NbRb$_{3}$Se$_{2}$Te$_{2}$ (Fmm2); hybrid DFT (HSE06); calculated band gap 2.17 eV